Calculated properties

| Formula | Symmetry | Case | Functional | Remark | Result |
|---|---|---|---|---|---|
| intermetallic W3Al | Immm | +3.6% uniaxial strain along [001] | r2SCAN+rVV10 | - | mean density of states in a window of roughly ±0.2 eV centred on E_F 0.626 states/eV per atom; avg. Fermi velocity v_F 4.125 10⁵ m/s; strain energy per atom 17.08 meV/atom; σ (uniaxial, tension positive) 9.778 GPa |
| intermetallic BaMg2Pb2 | P4/nmm | +1.5% biaxial strain in the (001) plane, other dimensions held | DFT (PBEsol) | doubtful | mean density of states in a window of roughly ±0.2 eV centred on E_F 0.273 states/eV per atom |
| intermetallic Ti2Ag | I4/mmm | - | DFT-LDA | - | mean density of states in a window of roughly ±0.2 eV centred on E_F 0.740 states/eV per atom; avg. Fermi velocity v_F 3.295 10⁵ m/s |
| VMoC2 | P4/mmm | - | r2SCAN meta-GGA | - | mean density of states in a window of roughly ±0.2 eV centred on E_F 0.539 states/eV per atom; avg. Fermi velocity v_F 5.671 10⁵ m/s |